According to HSE06 hybrid DFT, Al$_{3}$NPAs [Imm2] (-0.5% axial strain in the [010] direction) has a calculated band gap of 1.17 eV.
According to MS-B86bl, Sn2Ge5Pb [R3m] has a calculated band gap of 0.00 eV.